Calculated properties

formula  symmetry  theory  result  expt.
PdNi3Sn4  Pm  GGA-PBEsol  ρ 9.242 g/cc; ⟨dNN⟩ 2.551 Å; unit-cell edge length a 5.864 Å; b 3.840 Å; lattice constant c 6.044 Å; conventional-cell β 90.00 degrees  -
GeS  F-43m  rev-vdW-DF2  ρ 3.128 g/cc; ⟨dNN⟩ 2.623 Å; unit-cell edge length a 6.058 Å; shortest distance between germanium and a neighbouring atom 2.623 Å  GeS (amorphous): density 3.31 g/cm³ (freshly precipitated powder)